First-principles data

Formula; Symmetry; Case; Theory; Remark; Ideal strength (true stress, limited by phonon instability) [GPa]; Critical engineering tensile strain ε_c for the first lattice instability [%]
Ru; P6₃/mmc; uniaxial strain ⊥ (10-10), zero transverse strain; r²SCAN; "not checked against measurements; approximate; only a few wavevectors were tested"; 45.4; 13.3